DFT results

formula	space group	system	method	remark	result
Au4 Hf1 Sc1(010) surface	#12	7.0 Å film	HSE06	doubtful: it includes the strain energy of another functional's geometry	E_surf 1.90 J/m^2
Fe1 Hf4(100) surface	#87	7.7 Å film	HSE06	-	electronic density of states near the Fermi level (within about 0.2 eV) 0.670 states/eV per atom; spin polarization ratio near the Fermi energy 25.90 %; largest on-site spin moment 2.039 μB
D88 pentavanadium trisilicide	-	Cr substituting for vanadium (Cr_V) (8-fold site), 1 in 20	r2SCAN	-	electronic density of states near the Fermi level (within about 0.4 eV) 0.868 states/eV per atom
Al1 Ga2 In1 O6	#148	-	SevenNet-l3i5 (machine-learned potential)	-	elastic constant C44 62.87 GPa; polycrystalline Poisson's ratio ν (Hill average) 0.273; polycrystalline longitudinal elastic wave velocity vl 6.975 km/s; speed of sound (shear waves, polycrystal) 3.895 km/s; ΘD (elastic) 582.9 K
Ta3NbW4	I4mm	-	MS0	-	ΔEf -0.08 eV atom⁻¹
Co1 Fe2	#139	neutral vacant Co site (Va_Co), 27-atom cell, Co-rich	r2SCAN	-	defect formation enthalpy ΔHf 2.33 eV
Al6 Cu1 Ru7	#123	Cd substituting for Al (Cd_Al) (site 1 of 3), 8.33% Cd	vdW-DF3-opt1	-	electronic density of states near the Fermi level (within about 0.4 eV) 0.930 states/eV per atom
Hg1 S1 Se3 Zn3	#8	-	PBEsol	-	volume per atom 22.9 Å3/atom